Computed values

- rutile TiO2 with 4 Zn for Ti and 8 Sb for Ti in 12 formula units, lowest arrangement found, stress-free, space group P42/mnm: r2SCAN+rVV10 (remark: not checked against measurements) mean Sb–X distance (X = bonded atom) 1.990 angstrom, shortest nearest-neighbour bond length at Sb sites 1.982 angstrom, ECN of Sb 6, maximum Sb displacement from the ideal position 0.01 angstrom, mean Zn–X distance (X = bonded atom) 2.068 angstrom, shortest nearest-neighbour bond length at Zn sites 2.051 angstrom